Simulation summary

Task: estimate the r²SCAN result for BaMo3O10 (P21/c).
Answer: closest Mo–O contact distance 1.70 angstrom and closest Ba–O contact distance 2.66 angstrom

Task: estimate the r²SCAN result for AsCe<sub>6</sub>Mg<sub>23</sub> (Fm-3m).
Answer: distance between nearest magnesium atoms 2.98 angstrom and closest Ce–As contact distance 2.99 angstrom

Q: What does r²SCAN give for CsMgNaO<sub>2</sub> (C2/c)?
A: The closest Mg–O contact distance is 2.00 angstrom, the closest Na–O contact distance is 2.36 angstrom and the closest Cs–Na contact distance is 3.01 angstrom.

Q: What does r2SCAN+rVV10 give for C8H8N2Se (P21/c)?
A: The closest H–N contact distance is 1.03 angstrom, the closest C–H contact distance is 1.08 angstrom, the closest C–N contact distance is 1.36 angstrom and the closest C–Se contact distance is 1.84 angstrom.

Task: estimate the r²SCAN result for Co<sub>2</sub>HfZn (P4/mmm).
Answer: closest Co–Zn contact distance 2.57 angstrom and closest Hf–Co contact distance 2.68 angstrom

Task: estimate the r²SCAN result for LaNi<sub>9</sub>Si<sub>3</sub> (C2/m).
Answer: closest Ni–Si contact distance 2.30 angstrom and closest La–Ni contact distance 2.86 angstrom

Q: What does r²SCAN give for PuNi2GeH (Cmcm)?
A: The closest Ni–H contact distance is 1.72 angstrom, the closest Ni–Ge contact distance is 2.39 angstrom and the closest Pu–H contact distance is 2.66 angstrom.

Q: What does r2SCAN+rVV10 give for AgAmRaTe<sub>3</sub> (Cmcm)?
A: The closest Ag–Te contact distance is 2.80 angstrom, the closest Am–Te contact distance is 3.12 angstrom and the closest Ra–Te contact distance is 3.55 angstrom.

Task: estimate the r²SCAN result for Eu<sub>2</sub>H<sub>6</sub>Pd (I4/mmm).
Answer: closest Pd–H contact distance 1.70 angstrom and closest Eu–H contact distance 2.35 angstrom

Q: What does r²SCAN give for Al<sub>5</sub>Ba<sub>5</sub>Sb (P-6m2)?
A: The distance between nearest aluminum atoms is 2.72 angstrom, the closest Ba–Al contact distance is 3.49 angstrom and the closest Ba–Sb contact distance is 3.49 angstrom.

Task: estimate the r²SCAN result for Au<sub>3</sub>Lu (Pmmn).
Answer: distance between nearest gold atoms 2.93 angstrom and closest Lu–Au contact distance 2.95 angstrom

Task: estimate the r²SCAN result for Cu<sub>5</sub>Ni<sub>6</sub>Sb (P2/m).
Answer: closest Ni–Cu contact distance 2.46 angstrom and closest Ni–Sb contact distance 2.53 angstrom